Q: What does B3LYP-D4/C-PCM with no outer waters give for aqueous [Rh(NH3)(OH)(H2O)4]²⁺ (octahedral, singlet)?
A: The bond length from Rh to ammonia is 2.025 Å, the bond length from Rh to hydroxide is 1.968 Å, the shortest bond length from Rh to water is 2.054 Å and the longest bond length from Rh to water is 2.134 Å.